Computed values

| crystal | space group | case | method | onset of strong absorption (10 per μm) [eV] | reflectance at 589 nm [%] | refractive index at 589 nm | extinction coefficient at 589 nm | refractive index at 193 nm | extinction coefficient at 193 nm |
|---|---|---|---|---|---|---|---|---|---|
| Cs6OSe2 | No. 164 | under 0.5 GPa pressure | mTASK | 5.216 | 7.782 | 1.774 | 0.000 | 1.990 | 0.869 |